Computed values

When scandium at the hafnium position (Sc(Hf)) in HfO2 in No. 29 (charge 0, spin 1/2, about C1 symmetry) is calculated with PBEsol on HSE06 geometries (remark: a lower, rearranged state exists; the electron may be partly the host's own), the net unpaired spin on all hafnium atoms combined is -0.03 electrons, the net unpaired spin on all oxygen atoms combined is 1.04 electrons and the net unpaired spin on all scandium atoms combined is -0.01 electrons. We ran PBEsol on HSE06 geometries on lanthanum at the hafnium position (La(Hf)) in hafnon (HfSiO4) (charge 0, spin 1/2, about C1 symmetry) (remark: the defect's images may have set the spin's place) and found that its net unpaired spin on all hafnium atoms combined is -0.01 electrons, its net unpaired spin on all lanthanum atoms combined is 0.01 electrons, its net unpaired spin on all oxygen atoms combined is 1.01 electrons and its net unpaired spin on all silicon atoms combined is -0.01 electrons. When the silicon–vacancy complex (Si(Hf)–v(O)) in ordered Hf0.5Zr0.5O2 in No. 7 (polar orthorhombic phase, Hf and Zr in alternate (001) planes, charge -1, spin 1/2, on the O site with 2 Hf and 1 Zr at a mean 2.11 Å, about C1 symmetry) is calculated with HSE06, the net unpaired spin on all hafnium atoms combined is 0.08 electrons, the net unpaired spin on all oxygen atoms combined is 0.31 electrons, the net unpaired spin on all silicon atoms combined is 0.47 electrons and the net unpaired spin on all zirconium atoms combined is 0.14 electrons.